Calculated properties

Q: What does hybrid DFT (HSE06) give for Au on Si's site next to interstitial vanadium (V, which isn't a vacancy) in diamond cubic Si [Fd-3m] (charge +1, spin 1/2, about C2v symmetry, nucleus: Si with 4 Si at 2.34 to 2.36 Å, 4.81 Å from the atom with the most spin, mean of 2 alike) (remark: the ground state is unsure; may be spin-contaminated; the isotropic part lacks core polarization)?
A: The smallest-magnitude principal value of the ²⁹Si hyperfine tensor is -22.8 MHz, the intermediate-magnitude principal value of the ²⁹Si hyperfine tensor is -22.9 MHz and the silicon-29 hyperfine interaction along the principal axis of strongest coupling is -29.1 MHz.

Q: What does hybrid DFT (HSE06) give for a defect pair of a Si-on-C antisite defect and N substituting for C (Si_{C}–N_{C}) in 4H-SiC (4H polytype, charge 0, spin 1/2, on the hexagonal site of C and the quasi-cubic site of C, about Cs symmetry, nucleus: Si with 3 C at 1.87 to 1.90 Å and 1 N at 1.88 Å, 2.78 Å from the atom with the most spin) (remark: this charge is never the stable one; the isotropic part lacks core polarization)?
A: The smallest-magnitude principal value of the ²⁹Si hyperfine tensor is -0.01 MHz, the intermediate-magnitude principal value of the ²⁹Si hyperfine tensor is -1.62 MHz and the silicon-29 hyperfine interaction along the principal axis of strongest coupling is -21.6 MHz.